Computed values

| Crystal | Symmetry | System | Functional | Remark | Result |
|---|---|---|---|---|---|
| sapphire (aluminum(III) oxide) | - | Ta on the Al site, total spin moment of 3 μB in the -1 charge state and 2 μB in the -2 charge state | HSE | such energies were too low in their lab check | E_opt (vertical), electron photoionization to the conduction band from charge -2 2.75 eV; vertical emission energy for radiative hole capture at charge state -2 5.36 eV |
| bixbyite diindium trioxide | Ia-3 | Au on the In site, at the In site with 6 O neighbors (average distance 2.18 Å), spin moment 1 μB in the +1 charge state and 0 μB in the 0 charge state, with the 0 charge state in a metastable structure | r²SCAN | one charge is never the lowest (negative U); such energies were too low in their lab check | E_opt (vertical), electron photoionization to the conduction band from charge 0 1.46 eV |
| ordered Hf0.5Zr0.5O2 | Pc | complex formed by a H interstitial defect and F on the O site, O site, CN = 1 Hf + 2 Zr, ⟨d⟩ = 2.11 Å, M = 0 μB (q = 0) and 1 μB (q = -1) | HSE | one charge is never the lowest (negative U); such energies were too low in their lab check | E_opt (vertical), electron photoionization to the conduction band from charge -1 1.32 eV |
| hafnium(IV) oxide | Pca2_1 | W on the Hf site, total spin moment of 0 μB in the -4 charge state and 1 μB in the -5 charge state | r²SCAN | one charge is never the lowest (negative U); an unsure charge correction; one charge would lose its carrier to a band; such energies were too low in their lab check | E_opt (vertical), electron photoionization to the conduction band from charge -5 0.85 eV; vertical emission energy for radiative hole capture at charge state -5 4.09 eV |